First-principles data

With HSE06@PBE, we obtain for Zn3SeTe2 (P3m1) a calculated smallest direct gap of 1.316 eV. Calculations on AlBN$_{2}$ (#156) (under biaxial strain of -1% in the (0001) plane) with GW (G0W0 from PBE) yield a calculated smallest direct gap of 6.378 eV.